{"compound": "Mn2OSe", "space_group": "P-4m2", "system": "+2% biaxial strain in the (001) plane", "method": "PET-OMat-S (machine-learned potential)", "energy difference ΔE with respect to the unstrained lattice [meV per atom]": 8.263, "average in-plane stress (tensile positive) [GPa]": 1.460}
{"compound": "Ni3Sn4", "space_group": "C2/m", "system": "-0.5% uniaxial strain along [010]", "method": "PET-MAD-S 1.6 (machine-learned potential)", "energy difference ΔE with respect to the unstrained lattice [meV per atom]": 0.160, "uniaxial stress σ (positive in tension) [GPa]": -0.551}
{"compound": "NaMgBO3", "space_group": "C2/c", "system": "-1% [100] uniaxial strain", "method": "PBEsol", "energy difference ΔE with respect to the unstrained lattice [meV per atom]": 0.625, "uniaxial stress σ (positive in tension) [GPa]": -1.961}
{"compound": "Al2S3 (dialuminum trisulfide)", "space_group": "R-3c", "system": "biaxial ε_∥ = +3%, (0001) plane", "method": "SevenNet-l3i5 (machine-learned potential)", "energy difference ΔE with respect to the unstrained lattice [meV per atom]": 18.58, "average in-plane stress (tensile positive) [GPa]": 5.408}